First-principles data

HSE predicts that Sb_Sn in Sn4Ir4Ca3 [I-42m] (1 in every 12 substituted) has a substitution energy of -0.40 eV.